Simulation summary

Crystal & Case & Theory & Remark & Result \\
\hline
5-layer stack of BN in Ab Bc Cb Bc Ab stacking & stacking listed bottom to top, anions in uppercase & rev-vdW-DF2 & not checked against measurements & lattice constant a (taken from the isolated layer and kept fixed) 2.509 Å; E$_b$ per interface 21.21 meV Å⁻²; electrostatic potential difference (vacuum above minus vacuum below) 0.0 mV; out-of-plane polarization P_2D (positive upward) 0.000 pC/m \\
metal-ferroelectric-metal stack of (001)-oriented P4mm KNbO$_3$ and Ag(001) electrodes at zero bias & 17 cation planes thick, ending in KO, fcc Ag strained to fit the film, abrupt single-domain model & PBEsol with a finer k-mesh on r2SCAN+rVV10 geometries & the same calculation in HSE06 missed its lab check; sensitive to the k-mesh; carriers spilled into the film in r2SCAN+rVV10, so barriers and fields reflect a pinned band edge, not the interface & electron Schottky barrier height with polarization pointing away from the interface 1.58 eV; electron Schottky barrier height with polarization pointing toward the interface 0.86 eV; Schottky barrier for holes Φ$_{Bp}$ (P away from the contact) -0.04 eV; depth of the valence-band maximum below the electrode Fermi level (P toward the interface) 0.68 eV \\
2×1-reconstructed Si(100) with both atoms of each dimer terminated by one Cl apiece & GeH4 adsorbed, lateral cell area 1.18 nm², under 10 Pa of gas & transition-state theory on rev-vdW-DF2//r2SCAN+rVV10 & not checked against measurements & log10 of the equilibrium fractional coverage by the intact molecule at 250 °C, ignoring reactions -8.6 \\
amorphous InGaZnO4 of low density (5.24 g/cm³) & Zn atom (neighbours O at 1.89, 1.90, 1.98 and 2.25 Å; nearest metal Ga at 2.70 Å; 4.62 Å from the defect) at an O vacancy (charge +1; the missing O was bonded to 1 In, 1 Ga and 1 Zn; nearest metals Ga at 1.5 Å, Zn at 2.0 Å, In at 2.4 Å, Zn at 3.0 Å and In at 3.6 Å) & r2SCAN & not checked against measurements; a learned potential made the glass; the isotropic part lacks core polarization; this form is never the stable one in HSE06 & isotropic HFCC of ⁶⁷Zn 23.5 MHz; ⁶⁷Zn HFC tensor principal value of least magnitude 22.3 MHz; intermediate-magnitude principal value of the ⁶⁷Zn hyperfine tensor 22.9 MHz; ⁶⁷Zn HFC tensor principal value of greatest magnitude 25.5 MHz \\